formula & case & theory & remark & Ta···N separation of the attacked centre and the leaving atom [Å] & d(Ta–Cl) between the attacked atom and the Cl from the molecule [Å] & distance between the Cl of the molecule and the transferred H [Å] & d(N_leaving–H_transferred) [Å] \\
\hline
amorphous phase of Ta3N5 & reaction Ta-N + HCl → Ta-Cl + H-N of one molecule with one Ta-N bond, FS of the reaction at a single 1.97 Å bond chosen for low ETS, 5 N around the attacked Ta and 3 Ta around the leaving N, its other bonds at 100° and 135° to this one & r2SCAN+rVV10 & a learned potential made the glass; other bonds change too; the molecule falls apart with no barrier; the attacked bond doesn't fully break & 2.21 & 2.58 & 2.09 & 1.03 \\